Computed values

Within r²SCAN, U2Y3K4S10 (space group R-3m) is found to have a mean atomic volume of 26.8 Å³/atom.
AlK4RbO4 (space group Pmmn) was studied in HSE, where its calculated VBM–CBM gap equals 3.31 eV.
Within r²SCAN+rVV10, CsRh2Sb2 (space group I4/mmm) is found to have a theoretical density of 7.07 g/cm^3, an E_coh of 4.17 eV per atom and a density of states at the Fermi level of 0.294 per eV per atom.
PdTl2I4 (space group P2_1/c) was studied in HSE, where its calculated VBM–CBM gap equals 1.54 eV.
Within r²SCAN, IrF5 (space group Cmc2_1) is found to have a calculated direct gap Eg^dir of 0.83 eV.
CrCuO2 (space group R-3m) was studied in r²SCAN+rVV10, where its theoretical density equals 5.72 g/cm^3, its E_compound − E_competing phases equals -41 meV/atom and its E_coh equals 5.19 eV per atom.
Ni2GdGe2 (space group I4/mmm) was studied in r²SCAN, where its formation energy per atom equals -0.69 eV per atom.
Measurements on LuLiF4 (I41/a) find a density of 6.15 g/cm³. LuLiF4 (space group P4/nbm) was studied in r²SCAN, where its theoretical density equals 6.33 g/cm^3, its E_compound − E_competing phases equals 20 meV/atom and its E_coh equals 5.56 eV per atom.
Sr4NiCo2O9 (space group Imm2) was studied in r²SCAN, where its theoretical density equals 5.55 g/cm^3, its E_compound − E_competing phases equals 31 meV/atom and its E_coh equals 5.10 eV per atom.
jimboite (Mn3B2O6) was studied in r²SCAN, where its formation energy per atom equals -2.25 eV per atom.
PCl17 (space group R3) was studied in r²SCAN+D4, where its mean atomic volume equals 27.4 Å³/atom.
Within r²SCAN, Li5Na2O2Cl3 (space group I4/mmm) is found to have a mean atomic volume of 13.9 Å³/atom.
Al3TlTe5 (space group P2_1/m) was studied in HSE, where its calculated VBM–CBM gap equals 0.82 eV.
Within r²SCAN, Pt2LuSi2 (space group Fmmm) is found to have a formation energy per atom of -1.03 eV per atom.
TcLaO2N (space group P2_12_12_1) was studied in r²SCAN, where its formation energy per atom equals -2.10 eV per atom.
In the lab, YNaCs2Br6 (Fm-3m) shows a density of 3.9 g/cm³ (Ce-doped). Within r²SCAN+rVV10, double perovskite YNaCs2Br6 is found to have a theoretical density of 4.04 g/cm^3 and an E_coh of 3.70 eV per atom.